formula  system  method  V effective coordination number  mean interatomic distance from V to its bonded neighbors [Å]  O effective coordination number  mean interatomic distance from O to its bonded neighbors [Å]
monoclinic (P21/c) Hf0.5Zr0.5O2 with Sc on 9.38% of the cation sites and V on 9.38% of the cation sites  stress-free, one quasi-random Hf13Zr13Sc3V3O64 cell  r2SCAN+rVV10  4.5  1.822  3.1  2.076